First-principles data

With r²SCAN+rVV10, we obtain for the (102) surface of HgCdBe2S4 (I-42m) a surface energy γ of 0.52 J/m2.
Calculations on the (001) face of AgPPtS2 (#36) with r²SCAN+rVV10 (remark: may be polar) yield a surface energy γ of 0.97 J/m2.
With r2SCAN, we obtain for the (103) surface of Fe7Ni3 (P4/mmm) a surface energy γ of 2.54 J/m2.
With r2SCAN, we obtain for the (10-1) surface of Sr2TmBiO6 (P21/c) a surface energy γ of 1.27 J/m2.
Calculations on the (10-1) face of In2O5Si (#15) with r2SCAN yield a surface energy γ of 0.96 J/m2.
Calculations on the (10-17) face of C3Cr2Ta2 (#166) (treated as non-magnetic) with PBEsol yield a surface energy γ of 1.97 J/m2.
Calculations on the (11-23) face of AuRbTe (#194) with r²SCAN+rVV10 yield a surface energy γ of 0.35 J/m2.
Calculations on the (0001) face of MgSb2Te4 (#166) with r²SCAN+rVV10 yield a surface energy γ of 0.16 J/m2.
Calculations on the (100) face of Ho3NTl (#221) with r2SCAN yield a surface energy γ of 1.19 J/m2.
With r2SCAN, we obtain for the (100) surface of Fe3Co4Ge (P4/mmm) a surface energy γ of 2.33 J/m2.
Calculations on the (100) face of CdCu2Se2SiTe2 (#5) with r2SCAN (remark: may be polar) yield a surface energy γ of 0.63 J/m2.
With r2SCAN, we obtain for the (110) face of CDy3Sn (#221) a surface energy γ of 1.34 J/m2.